Compound & Space group & Functional & Result \\
\hline
Y3Ag2Al9 & Immm & r2SCAN & Y 4d electron count per atom (filled states) 2.3; Y 4d-band center vs. EF (occupied states) -2.26 eV; Ag 4d electron count per atom (filled states) 9.7; Ag 4d-band center vs. EF (occupied states) -6.18 eV; Al 3p electron count per atom (filled states) 2.3; Al 3p-band center vs. EF (occupied states) -3.41 eV \\
TiVO4 & Cmmm, #65 & r2SCAN+U & Ti 3d electron count per atom (filled states) 1.8; DOS-weighted average of E − E_VBM over occupied Ti 3d states -4.55 eV; V 3d electron count per atom (filled states) 2.9; DOS-weighted average of E − E_VBM over occupied V 3d states -3.42 eV; O 2p electron count per atom (filled states) 4.9; DOS-weighted average of E − E_VBM over occupied O 2p states -3.71 eV \\
HoZrSb & I4/mmm & r2SCAN+rVV10 & Ho 5d electron count per atom (filled states) 2.3; Ho 5d-band center vs. EF (occupied states) -1.95 eV; Zr 4d electron count per atom (filled states) 3.2; Zr 4d-band center vs. EF (occupied states) -1.48 eV; Sb 5s electron count per atom (filled states) 1.4; Sb 5s-band center vs. EF (occupied states) -10.01 eV \\
potassium manganese phosphate & P-1, #2 & r2SCAN+U & O 2p electron count per atom (filled states) 5.1; DOS-weighted average of E − E_VBM over occupied O 2p states -3.60 eV \\
La2TaRh3Ge4 & P-4m2 & r2SCAN & La 5d electron count per atom (filled states) 2.1; La 5d-band center vs. EF (occupied states) -2.65 eV; La 4f electron count per atom (filled states) 0.2; La 4f-band center vs. EF (occupied states) -1.64 eV; Ta 5d electron count per atom (filled states) 3.9; Ta 5d-band center vs. EF (occupied states) -2.18 eV \\
Hf3VRu2 & P4/mmm, #123 & r2SCAN & Hf 5d electron count per atom (filled states) 2.9; Hf 5d-band center vs. EF (occupied states) -2.71 eV; V 3d electron count per atom (filled states) 3.8; V 3d-band center vs. EF (occupied states) -1.84 eV; Ru 4d electron count per atom (filled states) 7.4; Ru 4d-band center vs. EF (occupied states) -2.90 eV \\
Sc4Rh2PdAu & R-3m & r2SCAN & Au 5d electron count per atom (filled states) 9.5; Au 5d-band center vs. EF (occupied states) -5.62 eV \\
Ni2GaSi3 & C222_1, #20 & r2SCAN & Ni 3d electron count per atom (filled states) 8.9; Ni 3d-band center vs. EF (occupied states) -3.24 eV; Ga 4s electron count per atom (filled states) 1.1; Ga 4s-band center vs. EF (occupied states) -7.71 eV; Ga 4p electron count per atom (filled states) 2.3; Ga 4p-band center vs. EF (occupied states) -5.09 eV \\
Cu2AlSeS2 & Cc, #9 & r2SCAN & Cu 3d electron count per atom (filled states) 9.6; Cu 3d-band center vs. EF (occupied states) -2.15 eV; Al 3p electron count per atom (filled states) 1.6; Se 4p electron count per atom (filled states) 4.8; Se 4p-band center vs. EF (occupied states) -3.25 eV; S 3p electron count per atom (filled states) 4.8 \\
C16H14N4NiO6S4 & P-1 & r2SCAN+rVV10 & N 2p electron count per atom (filled states) 3.5; DOS-weighted average of E − E_VBM over occupied N 2p states -7.16 eV; H 1s electron count per atom (filled states) 0.6; DOS-weighted average of E − E_VBM over occupied H 1s states -7.97 eV; S 3p electron count per atom (filled states) 4.3; DOS-weighted average of E − E_VBM over occupied S 3p states -3.03 eV \\
Bi3IrO7 & Cmcm & r2SCAN & Bi 6s electron count per atom (filled states) 1.8; Bi 6s-band center vs. EF (occupied states) -9.26 eV; Bi 6p electron count per atom (filled states) 1.3; Bi 6p-band center vs. EF (occupied states) -4.88 eV; Ir 5d electron count per atom (filled states) 6.5; Ir 5d-band center vs. EF (occupied states) -3.89 eV \\
Cs2GeTe3 & C2/m & r2SCAN+rVV10 & Cs 5p electron count per atom (filled states) 6.0; DOS-weighted average of E − E_VBM over occupied Cs 5p states -8.23 eV; Ge 4s electron count per atom (filled states) 1.4; DOS-weighted average of E − E_VBM over occupied Ge 4s states -9.01 eV; Ge 4p electron count per atom (filled states) 2.5; Te 5s electron count per atom (filled states) 1.8 \\
ZnPdTeO6 & P-31c, #163 & r2SCAN & Zn 3d electron count per atom (filled states) 9.9; DOS-weighted average of E − E_VBM over occupied Zn 3d states -4.55 eV; Pd 4d electron count per atom (filled states) 7.8; DOS-weighted average of E − E_VBM over occupied Pd 4d states -3.81 eV; Te 5s electron count per atom (filled states) 0.7; DOS-weighted average of E − E_VBM over occupied Te 5s states -9.72 eV \\
La2AgAu3Zn4 & P-4m2, #115 & r2SCAN & La 5d electron count per atom (filled states) 2.4; La 5d-band center vs. EF (occupied states) -2.37 eV; La 4f electron count per atom (filled states) 0.2; La 4f-band center vs. EF (occupied states) -1.78 eV; Ag 4d electron count per atom (filled states) 9.8; Ag 4d-band center vs. EF (occupied states) -5.04 eV \\
C4H4Cl6Ga2N2 & P21/c & r2SCAN+rVV10 & Ga 4s electron count per atom (filled states) 0.8; DOS-weighted average of E − E_VBM over occupied Ga 4s states -7.40 eV; Ga 4p electron count per atom (filled states) 0.9; DOS-weighted average of E − E_VBM over occupied Ga 4p states -2.35 eV; C 2p electron count per atom (filled states) 2.7; DOS-weighted average of E − E_VBM over occupied C 2p states -5.24 eV \\
Ac2ClF5 & Immm & r2SCAN & Ac 6d electron count per atom (filled states) 0.9; DOS-weighted average of E − E_VBM over occupied Ac 6d states -2.59 eV; Ac 5f electron count per atom (filled states) 0.4; DOS-weighted average of E − E_VBM over occupied Ac 5f states -2.10 eV; Cl 3p electron count per atom (filled states) 5.5; DOS-weighted average of E − E_VBM over occupied Cl 3p states -0.45 eV \\
LiTi3Nb(PO4)6 & R3, #146 & r2SCAN & O 2p electron count per atom (filled states) 5.0; DOS-weighted average of E − E_VBM over occupied O 2p states -2.92 eV \\
BaCu2Sb2Se6 & P-1, #2 & r2SCAN+rVV10 & Ba 5p electron count per atom (filled states) 6.0; DOS-weighted average of E − E_VBM over occupied Ba 5p states -13.00 eV; Cu 3d electron count per atom (filled states) 9.8; DOS-weighted average of E − E_VBM over occupied Cu 3d states -1.86 eV; Sb 5s electron count per atom (filled states) 1.8; DOS-weighted average of E − E_VBM over occupied Sb 5s states -8.76 eV \\
Sc6Ru5Sb & Immm & r2SCAN & Sb 5p electron count per atom (filled states) 3.7; Sb 5p-band center vs. EF (occupied states) -3.96 eV \\
Ca4HgCdPb2 & R-3m, #166 & r2SCAN & Hg 5d electron count per atom (filled states) 10; Hg 5d-band center vs. EF (occupied states) -7.86 eV; Cd 4d electron count per atom (filled states) 10; Cd 4d-band center vs. EF (occupied states) -9.40 eV; Pb 6s electron count per atom (filled states) 1.8; Pb 6s-band center vs. EF (occupied states) -8.86 eV \\
Fr2PaPo3 & C2/m, #12 & r2SCAN+rVV10 & Pa 6d electron count per atom (filled states) 2.4; DOS-weighted average of E − E_VBM over occupied Pa 6d states -2.80 eV; Pa 5f electron count per atom (filled states) 1.8; DOS-weighted average of E − E_VBM over occupied Pa 5f states -0.50 eV; Po 6p electron count per atom (filled states) 4.7; DOS-weighted average of E − E_VBM over occupied Po 6p states -1.80 eV \\
Cs3CePu2Te6 & C2/m, #12 & r2SCAN+rVV10 & Cs 5p electron count per atom (filled states) 6.0; DOS-weighted average of E − E_VBM over occupied Cs 5p states -9.17 eV; Ce 5d electron count per atom (filled states) 1.7; Ce 4f electron count per atom (filled states) 1.2; DOS-weighted average of E − E_VBM over occupied Ce 4f states -0.14 eV; Pu 6d electron count per atom (filled states) 2.0 \\
C16H18S2 & P-1, #2 & r2SCAN+rVV10 & C 2p electron count per atom (filled states) 3.1; H 1s electron count per atom (filled states) 0.7; DOS-weighted average of E − E_VBM over occupied H 1s states -5.86 eV; S 3p electron count per atom (filled states) 4.1; DOS-weighted average of E − E_VBM over occupied S 3p states -2.97 eV \\
Sc8RhZn2 & C2/m, #12 & r2SCAN & Sc 3d electron count per atom (filled states) 1.9; Sc 3d-band center vs. EF (occupied states) -1.47 eV; Rh 4d electron count per atom (filled states) 8.4; Rh 4d-band center vs. EF (occupied states) -3.20 eV; Zn 3d electron count per atom (filled states) 9.9; Zn 3d-band center vs. EF (occupied states) -7.40 eV \\